r2SCAN on HSE06 geometries run on AlN, complex formed by an Al vacancy defect and an O atom occupying a N lattice site, charge +1, spin 3/2, about Cs symmetry, nucleus: Al with 4 N at 1.88 to 1.90 Å, 1.9 Å from the atom with the most spin, mean of 2 alike (remark: a state with opposed spins is lower; the ground state is unsure) finished: quadrupole coupling eQVzz/h of ²⁷Al = 4.23 MHz, net spin on the atom (in its Voronoi cell) = -0.001 electrons
HSE run on corundum (Al2O3), complex formed by an Al vacancy defect and a F atom occupying an O lattice site, charge 0, spin 1, about C1 symmetry, nucleus: Al with 6 O at 1.84 to 2.00 Å, 1.87 Å from the atom with the most spin finished: quadrupole coupling eQVzz/h of ²⁷Al = -2.12 MHz, field-gradient asymmetry η = 0.45, net spin on the atom (in its Voronoi cell) = -0.004 electrons, net s spin on the atom (in its PAW sphere) = -0.002 electrons, net p spin on the atom (in its PAW sphere) = -0.004 electrons